Simulation summary

Calculations on a Cl atom (bonded to Al; accepting an H bond from O) of intact adsorbed AlMe2Cl on α-quartz SiO2(0001) with 9.7 geminal silanols per nm² (coverage 0.70 per nm²) with r²SCAN+rVV10 yield a bonded Cl–Al distance of 2.20 Å, an accepted H-bond length (H···acceptor, O donor) of 2.11 Å and a height h above the top non-H atom of the adsorbate-free slab of 1.9 Å. Calculations on a Cl atom (bonded to Al of the surface) of reacted SiHCl3 (split into Cl2H2OSi (with OH from the slab, with no bond to the surface) and Cl (on Al)) on a-Al₂O₃ (7.2 OH/nm²) (surface coverage 0.90 nm⁻²) with r²SCAN+rVV10 (remark: one small patch, and a learned potential made the glass; the surface is metastable, as it has a lower form; other products may be lower) yield a Cl–Al bond length to the surface of 2.16 Å and a height h above the top non-H atom of the adsorbate-free slab of 0.3 Å.